Computed values

r2SCAN+rVV10 gives La3PS2 (P-3m1) a plasma frequency of 4.39 eV, a rms Fermi velocity of 6.81 ×10⁵ m/s, a resistivity times mean free path of 18.2 ×10⁻¹⁶ Ω m², a lowest plasma frequency of 4.35 eV, a highest plasma frequency of 4.47 eV and a resistivity times mean free path along best axis of 18.2 ×10⁻¹⁶ Ω m². r2SCAN gives PtCuAg (I4mm) a plasma frequency of 7.07 eV, a rms Fermi velocity of 8.87 ×10⁵ m/s, a resistivity times mean free path of 8.87 ×10⁻¹⁶ Ω m², a lowest plasma frequency of 6.26 eV, a highest plasma frequency of 7.45 eV and a resistivity times mean free path along best axis of 7.75 ×10⁻¹⁶ Ω m². r2SCAN predicts that CuRu2(P2O7)2 (P-1) has a plasma frequency of 0.67 eV, a rms Fermi velocity of 1.13 ×10⁵ m/s, a resistivity times mean free path of 130 ×10⁻¹⁶ Ω m², a lowest plasma frequency of 0.34 eV, a highest plasma frequency of 1.00 eV and a resistivity times mean free path along best axis of 64.1 ×10⁻¹⁶ Ω m². r2SCAN gives V-phase Mg2Cu6Al5 a plasma frequency of 4.23 eV, a rms Fermi velocity of 6.74 ×10⁵ m/s and a resistivity times mean free path of 19.4 ×10⁻¹⁶ Ω m². r2SCAN gives ZrPdSi (P21/m) a plasma frequency of 1.85 eV, a rms Fermi velocity of 2.66 ×10⁵ m/s, a resistivity times mean free path of 41.7 ×10⁻¹⁶ Ω m², a lowest plasma frequency of 1.33 eV, a highest plasma frequency of 2.47 eV and a resistivity times mean free path along best axis of 26.1 ×10⁻¹⁶ Ω m². r2SCAN predicts that Zr2Fe12P7 (P-6) has a plasma frequency of 1.07 eV, a rms Fermi velocity of 1.41 ×10⁵ m/s, a resistivity times mean free path of 72.8 ×10⁻¹⁶ Ω m², a lowest plasma frequency of 0.38 eV, a highest plasma frequency of 1.78 eV and a resistivity times mean free path along best axis of 28.6 ×10⁻¹⁶ Ω m². r2SCAN gives NiSi3 (P21/m) a plasma frequency of 4.64 eV, a rms Fermi velocity of 6.26 ×10⁵ m/s, a resistivity times mean free path of 15.2 ×10⁻¹⁶ Ω m², a lowest plasma frequency of 4.06 eV, a highest plasma frequency of 5.06 eV and a resistivity times mean free path along best axis of 13.4 ×10⁻¹⁶ Ω m². r2SCAN predicts that Sc3Cu3Ga8 (Immm) has a plasma frequency of 2.89 eV, a rms Fermi velocity of 3.75 ×10⁵ m/s, a resistivity times mean free path of 25.2 ×10⁻¹⁶ Ω m², a lowest plasma frequency of 2.67 eV, a highest plasma frequency of 3.07 eV and a resistivity times mean free path along best axis of 20.5 ×10⁻¹⁶ Ω m². r2SCAN predicts that Pd6AuSb (P-6m2) has a plasma frequency of 2.93 eV, a rms Fermi velocity of 3.39 ×10⁵ m/s, a resistivity times mean free path of 22.1 ×10⁻¹⁶ Ω m², a lowest plasma frequency of 2.72 eV, a highest plasma frequency of 3.32 eV and a resistivity times mean free path along best axis of 19.1 ×10⁻¹⁶ Ω m². r2SCAN gives NdCoSi2 (Cmcm) a plasma frequency of 4.40 eV, a rms Fermi velocity of 5.27 ×10⁵ m/s, a resistivity times mean free path of 13.7 ×10⁻¹⁶ Ω m², a lowest plasma frequency of 2.62 eV, a highest plasma frequency of 5.41 eV and a resistivity times mean free path along best axis of 9.29 ×10⁻¹⁶ Ω m². r2SCAN predicts that Y4GeN3 (P63/mmc) has a plasma frequency of 3.18 eV, a rms Fermi velocity of 6.87 ×10⁵ m/s, a resistivity times mean free path of 34.6 ×10⁻¹⁶ Ω m², a lowest plasma frequency of 1.30 eV, a highest plasma frequency of 3.79 eV and a resistivity times mean free path along best axis of 24.9 ×10⁻¹⁶ Ω m². r2SCAN predicts that Pd9Cu2Ag (P4/mmm) has a plasma frequency of 6.04 eV, a rms Fermi velocity of 4.38 ×10⁵ m/s, a resistivity times mean free path of 7.52 ×10⁻¹⁶ Ω m², a lowest plasma frequency of 5.84 eV, a highest plasma frequency of 6.14 eV and a resistivity times mean free path along best axis of 7.30 ×10⁻¹⁶ Ω m². r2SCAN gives Ag2AuZn4 (Cmmm) a plasma frequency of 6.84 eV, a rms Fermi velocity of 10.9 ×10⁵ m/s, a resistivity times mean free path of 12.0 ×10⁻¹⁶ Ω m², a lowest plasma frequency of 6.39 eV, a highest plasma frequency of 7.09 eV and a resistivity times mean free path along best axis of 11.0 ×10⁻¹⁶ Ω m². r2SCAN predicts that Mg2Au3Al (Cmmm) has a plasma frequency of 7.77 eV, a rms Fermi velocity of 12.4 ×10⁵ m/s, a resistivity times mean free path of 10.4 ×10⁻¹⁶ Ω m², a lowest plasma frequency of 7.13 eV, a highest plasma frequency of 8.13 eV and a resistivity times mean free path along best axis of 9.80 ×10⁻¹⁶ Ω m². r2SCAN predicts that La2Ni3As4 (P-4m2) has a plasma frequency of 3.54 eV, a rms Fermi velocity of 4.57 ×10⁵ m/s, a resistivity times mean free path of 19.1 ×10⁻¹⁶ Ω m², a lowest plasma frequency of 3.14 eV, a highest plasma frequency of 3.72 eV and a resistivity times mean free path along best axis of 17.3 ×10⁻¹⁶ Ω m². r2SCAN predicts that Sc2MgAu2 (P4/mbm) has a plasma frequency of 3.91 eV, a rms Fermi velocity of 3.82 ×10⁵ m/s, a resistivity times mean free path of 13.6 ×10⁻¹⁶ Ω m², a lowest plasma frequency of 3.50 eV, a highest plasma frequency of 4.62 eV and a resistivity times mean free path along best axis of 10.6 ×10⁻¹⁶ Ω m². r2SCAN gives Zr2TaZn6 (P6/mmm) a plasma frequency of 3.49 eV, a rms Fermi velocity of 3.29 ×10⁵ m/s, a resistivity times mean free path of 14.4 ×10⁻¹⁶ Ω m², a lowest plasma frequency of 2.98 eV, a highest plasma frequency of 4.32 eV and a resistivity times mean free path along best axis of 9.47 ×10⁻¹⁶ Ω m². r2SCAN+rVV10 predicts that C20H20AsF6O4S12 (P-1) has a plasma frequency of 0.60 eV, a rms Fermi velocity of 1.51 ×10⁵ m/s, a resistivity times mean free path of 223 ×10⁻¹⁶ Ω m², a lowest plasma frequency of 0.02 eV, a highest plasma frequency of 0.99 eV and a resistivity times mean free path along best axis of 83.0 ×10⁻¹⁶ Ω m². r2SCAN gives TaMo2B2 (P4/mbm) a plasma frequency of 5.04 eV, a rms Fermi velocity of 4.83 ×10⁵ m/s, a resistivity times mean free path of 10.4 ×10⁻¹⁶ Ω m², a lowest plasma frequency of 4.55 eV, a highest plasma frequency of 5.27 eV and a resistivity times mean free path along best axis of 10.3 ×10⁻¹⁶ Ω m². r2SCAN predicts that Nb2Ni2In (P4/mbm) has a plasma frequency of 2.47 eV, a rms Fermi velocity of 2.30 ×10⁵ m/s, a resistivity times mean free path of 20.8 ×10⁻¹⁶ Ω m², a lowest plasma frequency of 2.04 eV, a highest plasma frequency of 3.17 eV and a resistivity times mean free path along best axis of 12.8 ×10⁻¹⁶ Ω m². r2SCAN predicts that Ti6CoBi2 (P-62m) has a plasma frequency of 0.91 eV, a rms Fermi velocity of 1.10 ×10⁵ m/s, a resistivity times mean free path of 71.6 ×10⁻¹⁶ Ω m², a lowest plasma frequency of 0.73 eV, a highest plasma frequency of 1.19 eV and a resistivity times mean free path along best axis of 44.2 ×10⁻¹⁶ Ω m². r2SCAN predicts that Ba2Ir2Sn2B (C2/m) has a plasma frequency of 2.57 eV, a rms Fermi velocity of 4.27 ×10⁵ m/s, a resistivity times mean free path of 33.5 ×10⁻¹⁶ Ω m², a lowest plasma frequency of 1.58 eV, a highest plasma frequency of 3.57 eV and a resistivity times mean free path along best axis of 18.3 ×10⁻¹⁶ Ω m². r2SCAN gives Mn3GaN (Pm-3m) a plasma frequency of 4.47 eV, a rms Fermi velocity of 4.29 ×10⁵ m/s, a resistivity times mean free path of 11.4 ×10⁻¹⁶ Ω m² and a spin polarisation of current of 16 %. r2SCAN gives Sc5Pt3 (P63/mcm) a plasma frequency of 2.44 eV, a rms Fermi velocity of 2.22 ×10⁵ m/s, a resistivity times mean free path of 19.4 ×10⁻¹⁶ Ω m², a lowest plasma frequency of 2.00 eV, a highest plasma frequency of 3.13 eV and a resistivity times mean free path along best axis of 12.4 ×10⁻¹⁶ Ω m². r2SCAN gives Y2Pt3GaSn4 (P-4m2) a plasma frequency of 3.98 eV, a rms Fermi velocity of 7.27 ×10⁵ m/s, a resistivity times mean free path of 24.2 ×10⁻¹⁶ Ω m², a lowest plasma frequency of 2.36 eV, a highest plasma frequency of 4.58 eV and a resistivity times mean free path along best axis of 19.3 ×10⁻¹⁶ Ω m². r2SCAN predicts that La5Pt (Cm) has a plasma frequency of 2.09 eV, a rms Fermi velocity of 2.58 ×10⁵ m/s, a resistivity times mean free path of 31.3 ×10⁻¹⁶ Ω m², a lowest plasma frequency of 1.48 eV, a highest plasma frequency of 2.41 eV and a resistivity times mean free path along best axis of 24.5 ×10⁻¹⁶ Ω m². r2SCAN predicts that YPdSi2 (Pnma) has a plasma frequency of 3.47 eV, a rms Fermi velocity of 5.23 ×10⁵ m/s, a resistivity times mean free path of 22.6 ×10⁻¹⁶ Ω m², a lowest plasma frequency of 2.96 eV, a highest plasma frequency of 3.95 eV and a resistivity times mean free path along best axis of 18.3 ×10⁻¹⁶ Ω m². r2SCAN predicts that Ca2Au9Sn (R-3m) has a plasma frequency of 4.11 eV, a rms Fermi velocity of 7.20 ×10⁵ m/s, a resistivity times mean free path of 22.5 ×10⁻¹⁶ Ω m², a lowest plasma frequency of 3.88 eV, a highest plasma frequency of 4.54 eV and a resistivity times mean free path along best axis of 19.9 ×10⁻¹⁶ Ω m². r2SCAN gives SrCa2LaPt (P4/mmm) a plasma frequency of 2.69 eV, a rms Fermi velocity of 4.40 ×10⁵ m/s, a resistivity times mean free path of 30.2 ×10⁻¹⁶ Ω m², a lowest plasma frequency of 2.36 eV, a highest plasma frequency of 3.26 eV and a resistivity times mean free path along best axis of 20.6 ×10⁻¹⁶ Ω m². r2SCAN gives Sc4MgRh5 (P4/mmm) a plasma frequency of 4.34 eV, a rms Fermi velocity of 6.66 ×10⁵ m/s, a resistivity times mean free path of 19.1 ×10⁻¹⁶ Ω m², a lowest plasma frequency of 4.18 eV, a highest plasma frequency of 4.64 eV and a resistivity times mean free path along best axis of 16.7 ×10⁻¹⁶ Ω m². r2SCAN gives CrFe4Al3 (P4/mmm) a plasma frequency of 2.76 eV, a rms Fermi velocity of 2.43 ×10⁵ m/s, a resistivity times mean free path of 17.5 ×10⁻¹⁶ Ω m², a lowest plasma frequency of 1.90 eV, a highest plasma frequency of 3.11 eV and a resistivity times mean free path along best axis of 14.9 ×10⁻¹⁶ Ω m². r2SCAN predicts that SrSnGe (P3m1) has a plasma frequency of 0.94 eV, a rms Fermi velocity of 4.03 ×10⁵ m/s, a resistivity times mean free path of 248 ×10⁻¹⁶ Ω m², a lowest plasma frequency of 0.73 eV, a highest plasma frequency of 1.03 eV and a resistivity times mean free path along best axis of 212 ×10⁻¹⁶ Ω m².